DFT results

## a-InGaZnO (In:Ga:Zn = 2:1:1), O atom (bonded to 3 In and 1 Ga; 3.77 Å from the defect) at interstitial H (charge +1; as a hydroxyl; nearest metals Ga at 2.5 Å, In at 2.6 Å, In at 2.6 Å, Zn at 2.8 Å and In at 2.9 Å)
r2SCAN results
remark: not checked against measurements; a learned potential made the glass; without the cell's charged background, about 0.2 eV higher per unit of positive charge; with the core hole its sign may differ
ΔEB(O 1s, initial state) with respect to the pristine-film O average: -0.02 eV
initial-state ΔBE(O 1s) vs. the same atom without the defect: -0.07 eV

## IrCl(CO)2 + HCl → IrHCl2(CO)2 (gas phase, oxidative addition)
ωB97M-V//ωB97X-D3(BJ) results
remark: this method missed its lab check on activation energies
activation enthalpy at 298 K relative to the separated reactants on the singlet surface: -27.4 kJ/mol

## CdTe in F-43m, slip by 1/2[110] on (001), between atomic planes 1.64 Å apart
HSE06 on r2SCAN geometries results
remark: not checked against measurements
unstable stacking fault energy γ_usf with in-plane relaxation also allowed: 964 mJ/m²

## hydrolytic scission of the Si–N linkage of Si(NH2)3-NHSiH3, a molecular model of silicon nitride, facilitated by F⁻ in aqueous medium, explicit solvation by 3 further H2O, 1 mol dm⁻³ etchant, by an associative mechanism
ωB97M-V/C-PCM//B3LYP-D4 results
remark: this method missed its lab check; the change with temperature is unreliable; ωB97M-V's Si-N barriers are far below those from measured etch rates
log10 of the Eyring rate constant per bond (s⁻¹) at 80 °C and 1 M etchant: -3.0

## amorphous indium gallium oxide with an atomic In:Ga ratio of 1:1, Ga atom (bonded to 6 O; 3.75 Å from the defect) at an O vacancy holding one H (charge +1; as H on metal; the missing O was bonded to 3 In and 1 Ga; nearest metals Ga at 1.8 Å, In at 2.3 Å, In at 2.4 Å, Ga at 3.2 Å and In at 3.3 Å)
LAK on r2SCAN geometries results
remark: such values missed their lab check; a learned potential made the glass
nuclear quadrupole coupling constant C_Q of ⁷¹Ga: -15.5 MHz

## the reaction Al(N(CH3)2)3Cl* → Al(N(CH3)2)3* + Cl* on Al/Co-terminated CoAl(110)
rev-vdW-DF2 results
remark: this method missed its lab check
barrier height from the adsorbed reactant to the transition state: 0.48 eV

## bare Pt(111) slab, bis(cyclopentadienyl)dihydridomolybdenum adsorbed, 1.07 nm² supercell
transition-state theory on r2SCAN+rVV10 results
remark: its electronic state is in doubt; the adsorbed molecule has a nearly broken bond
Arrhenius activation energy of molecular desorption at 250 °C: 3.38 eV
log10 of the prefactor of molecular desorption in s⁻¹ at 250 °C: 19.1
log10 of the molecular desorption rate constant in s⁻¹ at 150 °C: -21.2
log10 of the molecular desorption rate constant in s⁻¹ at 250 °C: -13.5
log10 of the molecular desorption rate constant in s⁻¹ at 350 °C: -8.3
log10 of the molecular desorption rate constant in s⁻¹ at 450 °C: -4.6

## gas-phase dissociative ionization e⁻ + Ta(NtBu)(NMe2) → Ta(NtBu) + NMe2⁺ + 2 e⁻
PBE0-D3(BJ)//ωB97X-D3(BJ) results
remark: not checked against measurements; a ground state's spin is unsure; the ion is taken intact, though it has a lower isomer
thermochemical threshold at 0 K: 12.37 eV

## a-InGaZnO (In:Ga:Zn = 3:1:2), In atom (bonded to 5 O at 2.05 to 2.31 Å), pristine structure from quench run 5
r2SCAN with semicore states results
remark: such values missed their lab check, which had only other elements; a learned potential made the glass
¹¹⁵In NMR quadrupolar coupling parameter C_Q: -302 MHz

## a-InGaZnO (In:Ga:Zn = 2:2:1), O atom (neighbours Ga at 1.87 Å (which has 5 O), Zn at 1.94 Å (4 O), In at 2.19 Å (6 O)), quenched sample no. 4, free of defects, convolved with a 1 eV broadening function, energies calibrated on the observed peak of ZnO
r2SCAN with a full core hole results
remark: not checked against measurements; a learned potential made the glass
oxygen K-edge photoabsorption cross section at peak 1 of 2: 0.83 Mb
O K-edge absorption cross section at the 2nd of 2 peaks: 0.80 Mb

## the gas-phase dissociative ionization e⁻ + CBr3I → CBr2I⁺ + Br + 2 e⁻
ωB97M-V//ωB97X-D3(BJ) results
thermochemical threshold at 0 K: 9.88 eV

## perovskite SrTiO3 supercell of 4 formula units with 1 Sr replaced by Ti and another 1 Sr removed, energetically preferred among sampled configurations, mechanically free
r2SCAN+rVV10 results
remark: not checked against measurements
energy relative to 0.5 perovskite SrTiO3 + 0.75 rutile TiO2: 467.8 meV per formula unit